Computed values

## one Na atom on free-standing monolayer h-BN with a four-atom hole (one N and its three neighbours) whose 6 rim atoms each carry one H, at the transition state for passing through
r²SCAN+rVV10 results
shortest Na-B distance: 2.91 Å
deformation energy of the sheet: 0.80 eV